Simulation summary

rhombohedral MgI$_2$ (space group R-3m) / r2SCAN+D3(BJ) / hole mass (harmonic mean over directions): 0.739 m_e
rhombohedral NiCrF$_6$ (space group R-3), point defect Cl$_{\mathrm{F}}$, 1 in 24 / HSE (remark: doubtful) / computed widest gap near the Fermi level: 2.106 eV
rhombohedral InScSe$_2$ (space group R-3m), (11-20) facet, 3.9 Å film / MS2 / ionization energy: 5.56 eV
La4PdSeS2 (space group P2/m) / GGA-PBEsol / density of states within about 0.4 eV of the Fermi level: 0.611 states/eV per atom
cubic AlY$_3$N (space group Pm-3m) / WC / density of states within about 0.4 eV of the Fermi level: 0.391 states/eV per atom
tetragonal Pd$_4$ScAs$_2$ (space group P4$_2$/mnm) / PET-OMAD-S (machine-learned potential) (remark: without LO-TO splitting) / top optical phonon: 264 cm-1
tetragonal Al$_4$Co$_3$Mn (space group P4/mmm), (110) facet, 8.0 Å film / r²SCAN (remark: doubtful: it includes the strain energy of another functional's geometry) / surface energy: 2.23 J/m2
tetragonal La$_3$Cu$_4$SbO$_4$S$_2$Se$_2$ (space group I4mm) / vdW-DF-cx / mean electron mass: 0.65 m_e
Cu2Zn3 (space group Fdd2), (100) surface, 6.5 Å film / HSE / computed band gap: 0.00 eV
monoclinic Nb$_2$S (space group C2/m), point defect N$_{\mathrm{S}}$ (site 1 of 2), 1 in 12 / optB88-vdW / density of states within about 0.4 eV of the Fermi level: 0.588 states/eV per atom
tetragonal Sn$_2$Ru (space group I4/mcm), point defect Pt$_{\mathrm{Sn}}$, 1 in 16 / OFR2 / density of states within about 0.4 eV of the Fermi level: 0.652 states/eV per atom
hexagonal Ni$_4$CaBaGe$_2$ (space group P-6m2) / r²SCAN / volume: 18.9 Å³/atom
MnFe3CoNi (space group P4mm), (110) surface, 6.9 Å film / GGA-PBEsol (remark: doubtful: the run may have ended in a false, metastable or unconverged electronic or spin state) / density of states within about 0.2 eV of the Fermi level: 1.389 states/eV per atom / spin polarisation near the Fermi level: -33.19 %
Ru2RhCo3Al6 (space group P1), Ga substituting for Co (site 1 of 3), 1 in 9 / GGA-PBEsol / substitution energy: 1.07 eV
chalcopyrite CdGeAs$_2$ (space group I-42d) / rMGGAC / computed widest gap near the Fermi level: 1.038 eV / computed gap between filled and empty levels: 1.038 eV; vs expt.: band gap 0.53 eV (0 K)
tetragonal Y$_2$NBi (space group P4/nmm), (100) facet, 11.3 Å film / GGA-PBEsol / surface energy: 1.13 J/m2